Computed values

Task: estimate the RPBE//r2SCAN+rVV10 result for H2 adsorbed on a full inhibitor layer of (dimethylamino)dimethyl(octyl)silane (bound by SiMe2(nOct)(NMe2) → SiC12H28N* + ½ H2; 1.1 per nm²) on bare (100) face of TiN (1.78 nm² supercell) (remark: r2SCAN+rVV10 missed its lab check on layers' densities and losses; the reference surface relaxed to a lower form).
Answer: molecular ΔE_ads (negative for binding) 0.28 eV

Task: estimate the r2SCAN+rVV10 result for Co(CO)3(NO) adsorbed on a full inhibitor layer of aniline (bound by aniline → C6H6N* + ½ H2; 5.4 per nm²), less one molecule per cell, on bare Cu(111) slab (1.48 nm² supercell) (remark: not checked against measurements).
Answer: molecular ΔE_ads (negative for binding) -0.26 eV

Q: What does optB88-vdW//r2SCAN+rVV10 give for (1,3-cyclohexadiene)(methylcyclopentadienyl)iridium adsorbed on a full inhibitor layer of (dimethylamino)trimethylsilane (bound by SiMe3(NMe2) + H* → SiC3H9* + C2H7N; 2.8 per nm²) on OH-terminated amorphous SiO₂ (4.1 OH nm⁻²) (1.45 nm² supercell) (remark: not checked against measurements; one patch of a glass that a learned potential made; the slab has a lower form)?
A: The molecular ΔE_ads (negative for binding) is -0.84 eV.

Q: What does rev-vdW-DF2//r2SCAN+rVV10 give for tris(tert-butoxy)(hydroxy)silane adsorbed on a full inhibitor layer of aniline (bound by aniline → C6H6N* + ½ H2; 2.7 per nm²), less one molecule per cell, on bare W(110) slab (1.48 nm² supercell) (remark: not checked against measurements)?
A: The molecular ΔE_ads (negative for binding) is -1.34 eV.

Q: What does ωB97M-V//r2SCAN+rVV10 give for H2 adsorbed on β-Si3N4(0001) with 6.0 OH and 6.0 NH per nm², carrying the product of O-H* + Ru(EtCp)(dmpd) → O-Ru(EtCp)* + Hdmpd (1.50 nm² cell) (remark: not checked against measurements; includes a rearrangement of the surface; the reference surface relaxed to a lower form; the slab has a lower form)?
A: The molecular ΔE_ads (negative for binding) is -0.52 eV.

Task: estimate the optB88-vdW//r2SCAN+rVV10 result for trimethylindium adsorbed on a full inhibitor layer of aniline (bound by aniline + OH* → C6H6N* + H2O; 4.2 per nm²) on OH-terminated amorphous HfO₂ (6.7 OH nm⁻²) (1.19 nm² supercell) (remark: not checked against measurements; one patch of a glass that a learned potential made).
Answer: molecular ΔE_ads (negative for binding) -0.74 eV

Q: What does rev-vdW-DF2//r2SCAN+rVV10 give for MoO2Cl2 adsorbed on a full inhibitor layer of bis(dimethylamino)dimethylsilane (bound by SiMe2(NMe2)2 + H* → SiC4H12N* + C2H7N; 2.0 per nm²) on amorphous MoO₃ slab with a surface OH density of 4.1 per nm², modeling the native oxide on molybdenum (1.46 nm² supercell) (remark: not checked against measurements; one patch of a glass that a learned potential made)?
A: The molecular ΔE_ads (negative for binding) is -0.61 eV.

Q: What does rev-vdW-DF2//r2SCAN+rVV10 give for butanethiol adsorbed on bare (110) face of NiAl (0.92 nm² supercell) (remark: not checked against measurements)?
A: The molecular ΔE_ads (negative for binding) is -0.83 eV.

Task: estimate the rev-vdW-DF2//r2SCAN+rVV10 result for tris(acetylacetonato)iridium adsorbed on a full inhibitor layer of (dimethylamino)trimethylsilane (bound by SiMe3(NMe2) → SiC5H14N* + ½ H2; 1.9 per nm²) on bare Ru(0001) slab (1.57 nm² supercell) (remark: not checked against measurements).
Answer: molecular ΔE_ads (negative for binding) -0.64 eV

Q: What does optB88-vdW//r2SCAN+rVV10 give for (1-ethyl-1,4-cyclohexadiene)(ethylbenzene)ruthenium adsorbed on bare Co(0001) slab (1.47 nm² supercell) (remark: not checked against measurements; the adsorbed molecule has a nearly broken bond)?
A: The molecular ΔE_ads (negative for binding) is -1.86 eV.

Task: estimate the ωB97M-V//r2SCAN+rVV10 result for H2O adsorbed on a full inhibitor layer of butylphosphonic acid (bound by BuPO3H2 + OH* → PC4H10O3* + H2O; 5.4 per nm²) on amorphous Al2O3 with 7.2 OH per nm² (1.11 nm² cell) (remark: r2SCAN+rVV10 missed its lab check on layers' densities and losses; one patch of a glass that a learned potential made; the reference surface relaxed to a lower form; the slab has a lower form).
Answer: molecular ΔE_ads (negative for binding) -0.43 eV

Q: What does HSE06-D3(BJ)//r2SCAN+rVV10 give for (1-ethyl-1,4-cyclohexadiene)(ethylbenzene)ruthenium adsorbed on OH-terminated amorphous InGaZnO₄ (6.9 OH nm⁻²) (1.16 nm² supercell) (remark: not checked against measurements; crowded by its periodic images; one patch of a glass that a learned potential made; the slab has a lower form)?
A: The molecular ΔE_ads (negative for binding) is -1.35 eV.

Q: What does r2SCAN+rVV10 give for H2 adsorbed on a full inhibitor layer of butanethiol (bound by BuSH + OH* → C4H9S* + H2O; 3.8 per nm²) on disordered RuO₂ layer on Ru(0001), with 3.8 OH per nm² (a model of ruthenium's native oxide) (1.57 nm² supercell) (remark: this method missed its lab check on layers' densities and losses; a structure isn't fully relaxed; one patch of a glass that a learned potential made)?
A: The molecular ΔE_ads (negative for binding) is -0.42 eV.

Task: estimate the rev-vdW-DF2//r2SCAN+rVV10 result for tricarbonyl(trimethylenemethane)ruthenium adsorbed on a full inhibitor layer of aniline (bound by aniline → C6H6N* + ½ H2; 3.0 per nm²), less one molecule per cell, on bare Rh(111) (0.99 nm² cell) (remark: not checked against measurements; its electronic state is in doubt; r2SCAN+rVV10's magnetism here may be an artefact).
Answer: molecular ΔE_ads (negative for binding) -0.64 eV

Q: What does r2SCAN+rVV10 give for Si3H8 adsorbed on Si(100)-(2×1), with one Cl on each dimer atom (1.18 nm² cell) (remark: not checked against measurements)?
A: The molecular ΔE_ads (negative for binding) is -0.31 eV.

Q: What does rev-vdW-DF2//r2SCAN+rVV10 give for MoO2Cl2 adsorbed on a full inhibitor layer of aniline (bound by aniline + OH* → C6H6N* + H2O; 3.3 per nm²) on hydroxylated hexagonal La2O3(0001), with 10.0 OH per nm² (1.20 nm² cell) (remark: not checked against measurements; the slab has a lower form; the surface has many forms, and lower ones may exist)?
A: The molecular ΔE_ads (negative for binding) is -0.65 eV.